First-principles data

compound	space group	method	result
silver gold antimonide (AgAuSb4)	P2_1/c, No. 14	r2SCAN+rVV10	colour CIELAB (L*) 84; colour CIELAB (a*) 1; colour CIELAB (b*) -2; colour CIELAB (C*) 2
barium bismuth antimonide (Ba2BiSb2)	P4/mbm, No. 127	r2SCAN+rVV10	mean Bader basin volume (Ba) 29.5 Å³; mean Bader basin volume (Bi) 43.9 Å³; mean Bader basin volume (Sb) 39.5 Å³
MnIr5 intermetallic	P2/m, No. 10	DFT (r2SCAN)	log moment slope with log volume 1.22; hydrostatic bulk modulus 310 GPa
ThSiO4	I41/amd	DFT (r2SCAN)	r2SCAN gap without the coupling 5.62 eV